When a neutral O self-interstitial in Zr₃TiO₈ (#121) (24-atom supercell, referenced to the pure elements) is calculated with DFT (PBEsol), the formation energy E_f is 1.61 eV. We ran optB88-vdW on a neutral O vacancy (4-fold site) in polar orthorhombic ZrO₂ (Zr-rich environment, 24 atoms per supercell) (remark: doubtful: it includes the strain energy of another functional's geometry) and found that its formation energy E_f is 0.67 eV.